Computed values

double perovskite FeCa2SbO6 (1 1 -2) by r2SCAN+U → surface formation energy 1.44 J m-2
Ta7Nb8PtC16 in P-1, (132) surface by r2SCAN → surface formation energy 1.48 J m-2
schafarzikite-type MgSb2O4 (1 1 0) by r2SCAN → surface formation energy 0.35 J m-2
Cu2SnSe2S in Cc, (13-1) surface by r2SCAN → surface formation energy 0.34 J m-2
γ-Mg2GeO4 (1 0 0) by r2SCAN+U+rVV10 → surface formation energy 1.88 J m-2
Ga2Sr2O5 (1 0 1) in Pbca, no. 61 by r2SCAN → surface formation energy 1.17 J m-2
GaInMgO4 (1 1 1) in P4_122, no. 91 by r2SCAN (remark: may be polar) → surface formation energy 1.62 J m-2
In2MgS4 (1 0 0) in P4_122, no. 91 by r2SCAN (remark: may be polar) → surface formation energy 0.65 J m-2